Computed values

crystal, system, method, remark, isotropic Zr-91 hyperfine coupling of the atom with the most spin (charge state -1) [MHz]
an O vacancy near the interface of orthorhombic Hf0.5Zr0.5O2(100) on amorphous Al2O3, "0.1 Å into the amorphous Al2O3 from interface 2, at a site bonded to 2 Al + 1 Hf + 1 Zr", HSE06, one site in one model; this method missed its lab check, 34.3